DFT results

With r²SCAN, we obtain for CoCr (#221) (lattice parameters set to CrAl values) a compression modulus of 30 GPa.

Calculations on stannite Cu2CdSiTe4 (I-42m) (-1.5% biaxial strain in the (100) plane) with optB88-vdW yield a calculated Eg of 0.34 eV.

Calculations on AlNaSSe (#160) with r²SCAN yield a mean atomic volume of 19.3 Å³/atom.

With PBEsol, we obtain for Tl2CsOCl (#127) a density of states within about 0.4 eV of the Fermi energy of 0.121 states/eV per atom.